First-principles data

rocksalt ZnO (Fm-3m)
functional: DFT-r2SCAN
remark: doubtful: it includes the strain energy of another functional's geometry
ΔE relative to the WZ phase: 104.0 meV atom⁻¹

zincblende InN
functional: r2SCAN+rVV10
ΔE relative to the WZ phase: 13.04 meV atom⁻¹

hexagonal GaN (P63/mmc)
functional: DFT (LDA)
remark: doubtful: it includes the strain energy of another functional's geometry
ΔE relative to the WZ phase: 584.9 meV atom⁻¹

hexagonal WN (P-6m2)
functional: PET-OMat-S (machine-learned potential)
ΔE relative to the WZ phase: -36.91 meV atom⁻¹

zinc-blende CdS (F-43m)
functional: Stillinger-Weber (force field)
ΔE relative to the WZ phase: 0.00 meV atom⁻¹

hexagonal AlN (P-6m2)
functional: rSCAN
ΔE relative to the WZ phase: 888.3 meV atom⁻¹

NiAs-type AlP
functional: GFN1-xTB (tight binding)
ΔE relative to the WZ phase: 202.9 meV atom⁻¹

zincblende InSb
functional: PET-OMat-S (machine-learned potential)
ΔE relative to the WZ phase: 0.03 meV atom⁻¹

rocksalt BN
functional: non-SCC DFTB (tight binding)
ΔE relative to the WZ phase: 1882 meV atom⁻¹

zincblende GaP (F-43m)
functional: PW91
ΔE relative to the WZ phase: -9.79 meV atom⁻¹

zincblende BeO
functional: PW91
remark: doubtful: it includes the strain energy of another functional's geometry
ΔE relative to the WZ phase: 5.66 meV atom⁻¹